Calculated properties

At the DFT-PBEsol level, the (001) surface of In2Se in Cmcm (12.0 Å film) shows a surface formation energy of 0.25 J/m2.
According to DFT (r2SCAN), a (11-20)-oriented surface of SrPdAs in P63/mmc (8.5 Å slab) (remark: doubtful: it includes the strain energy of another functional's geometry) has a surface formation energy of 1.05 J/m2.
According to hybrid DFT (HSE06), a (001)-oriented surface of Si3C in Cmcm (10.0 Å slab) (remark: doubtful: it includes the strain energy of another functional's geometry) has a surface formation energy of 1.58 J/m2.
According to SevenNet-l3i5 (machine-learned potential), the (11-20) surface of Ru2Co2NiAl5 in R-3m (4.1 Å film) has a surface formation energy of 1.89 J/m2.
According to DFT (r2SCAN), a (11-20)-oriented surface of VW3CN3 in P3m1 (4.3 Å slab) has a surface formation energy of 2.92 J/m2.
According to hybrid DFT (HSE06), a (001)-oriented surface of Au2Cu in I4/mmm (5.7 Å slab) (remark: doubtful: it includes the strain energy of another functional's geometry) has a surface formation energy of 0.77 J/m2.
According to DFT-PBEsol, a (11-20)-oriented surface of MgV4AlC2 in P-6m2 (4.4 Å slab) has a surface formation energy of 2.72 J/m2.
According to MS0, a (010)-oriented surface of Al5As3Sb2 in Cm (8.3 Å slab) (remark: doubtful: it includes the strain energy of another functional's geometry) has a surface formation energy of 0.76 J/m2.
According to MS-B86bl, a (101)-oriented surface of Cu2PSe4 in I-42m (4.8 Å slab) (remark: doubtful: it includes the strain energy of another functional's geometry) has a surface formation energy of 0.09 J/m2.
According to PBEsol+D3(BJ), a (11-20)-oriented surface of MgBeSe2 in P3m1 (9.7 Å slab) (remark: doubtful: it includes the strain energy of another functional's geometry) has a surface formation energy of 0.67 J/m2.
At the hybrid DFT (HSE06) level, a (100)-oriented surface of Ag2AuVS4 in I-42m (8.3 Å slab) (remark: doubtful: it includes the strain energy of another functional's geometry) shows a surface formation energy of 0.18 J/m2.
According to PET-MAD-S 1.6 (machine-learned potential), a (110)-oriented surface of LaAuSn in F-43m (12.2 Å slab) has a surface formation energy of 1.05 J/m2.